DFT results

BEEF-vdW, on RPBE's structures gives trigonal Pt5Te8(0001) [#164] (slab: large) (remark: relaxed again to a volume 9% larger than its try's) an OH adsorption energy (BEEF-vdW) of 0.27 eV, an OOH adsorption energy (BEEF-vdW) of 3.27 eV and an OH adsorption energy minus OOH adsorption energy using the BEEF-vdW functional of -3.00 eV. BEEF-vdW, on RPBE's structures gives orthorhombic PdSbO4(010) [#65] (slab: large) an OH adsorption energy (BEEF-vdW) of 1.07 eV, an OOH adsorption energy (BEEF-vdW) of 3.69 eV and an OH adsorption energy minus OOH adsorption energy using the BEEF-vdW functional of -2.62 eV. BEEF-vdW, on RPBE's structures predicts that the (111) surface of CaCu6O8 [Fm-3m] has an OH adsorption energy (BEEF-vdW) of 0.89 eV, an OOH adsorption energy (BEEF-vdW) of 3.73 eV and an OH adsorption energy minus OOH adsorption energy using the BEEF-vdW functional of -2.84 eV. BEEF-vdW, on RPBE's structures gives the (0001) surface of Pt4Ag3Au5 [P-3m1] an OH adsorption energy (BEEF-vdW) of 1.38 eV.